isolated S adatom on Cu(110) | r²SCAN+rVV10 | shortest distance to an Cu atom at the most stable adsorption site 2.35 Å | h<sub>ad</sub> at the global-minimum site (zero at the clean surface's outermost atom) 1.07 Å | atoms-in-molecules (AIM) charge at the lowest-energy site -0.76 e | unsigned Hirshfeld spin moment of the adatom in its ground-state adsorption site 0.00 μB